First-principles data

r2SCAN+rVV10 predicts that the reaction BH3(g) → BH2* + H* (dissociative adsorption) at the two atoms of one dimer (bare Ge and bare Ge) on clean Ge(001)-(2×1) surface, εxx = εyy = −3.0% (2.41 nm² simulation cell) (remark: other bonds change too) has a B–Ge distance for the bond formed in the reaction, in the product of 1.98 Å and a H–Ge distance for the bond formed in the reaction, in the product of 1.55 Å.